Computed values

At the r²SCAN+rVV10 level, the reaction O-SbCl2* + Te(SiMe3)2 → O-SbCl(Te(SiMe3))* + SiMe3Cl (ligand swap with a co-reactant; following O-H* + SbCl3 → O-SbCl2* + HCl; the grafted Sb is bonded to one O of the surface) on α-cristobalite SiO2(101) with 4.9 single silanols per nm² (1.63 nm² cell) (remark: not checked against measurements) shows an activation energy with respect to the adsorbed reactant of 0.92 eV, a transition-state energy relative to the separated reactants of -0.09 eV, a reverse barrier from the adsorbed products of 1.08 eV and a maximum uphill energy along the full pathway through desorption, from any state to any later one of 0.92 eV.
According to r²SCAN+rVV10, the etch step F(g) → F (on the site's own Ge), with the surface's Ge-Ge parted (the first reaction of F• near the Ge-Ge chain bond of (*Ge)(*GeH)GeF2; once the site has reacted with 1 HF) on Ge(110), with one H on each top Ge atom (1.36 nm² cell) (remark: this method missed its lab check on barriers; another bond may react more easily; no saddle was found; semilocal DFT tends to lower or remove radicals' barriers) has a forward activation energy, relative to the initial state (IS) of 0.00 eV.